Y2InSn2 (space group P4/mbm)
functional: r2SCAN meta-GGA
E_f: -0.7 eV atom⁻¹

YPtAg (space group Cmcm), (010) facet, 14.3-Å-thick slab
functional: HSE06 hybrid DFT
work function: 2.7 eV